We ran r2SCAN meta-GGA on AuGe4Ni3Y2 (P-4m2) and found that its ρ × λ (worst axis) is 19.0 ×10⁻¹⁶ Ω m². When Au2Bi (I4/mmm) is calculated with r2SCAN meta-GGA, the CIELAB lightness is 90, the redness (a*) is -3, the CIELAB b* (+ yellow, − blue) is 4 and the chroma C* is 5. When SrMg4Pt (Pmma) is calculated with r2SCAN meta-GGA, the first-neighbor distance r(Mg–Pt) is 2.66 Å and the first-neighbor distance r(Sr–Pt) is 3.15 Å. When C3HgKN3O3 (Pnma) is calculated with r²SCAN with spin–orbit coupling, the magnitude of the valence-band spin splitting is 0.00 meV, the valence-band linear Rashba/Dresselhaus spin-splitting coefficient is 0.00 eV Å, the spin splitting ΔCB is 0.00 meV and the conduction band spin splitting parameter αc is 0.00 eV Å. When Pb2NpTeO8 (P21/c) is calculated with r2SCAN meta-GGA, the formation enthalpy is -1.89 eV/atom. We ran r2SCAN meta-GGA on K3Y(BO3)2 (P-3m1) and found that its formation enthalpy is -2.69 eV/atom. We ran r²SCAN+U on Ba2NbO6V (I4/mmm) and found that its valence-band separation Ev1 − Ev2 within the VBM spin channel is 0.00 eV. When MnSe4SnTl2 (I-42m) is calculated with r²SCAN+rVV10, the electric field gradient Vzz at Tl is 2.81 ×10²¹ V/m², the ηQ(Tl) is 1, the electric field gradient Vzz at Mn is -1.89 ×10²¹ V/m², the ηQ(Mn) is 0.00, the magnitude of CQ(Mn) is 15.1 MHz and the highest-frequency Mn NQR line is 4.53 MHz.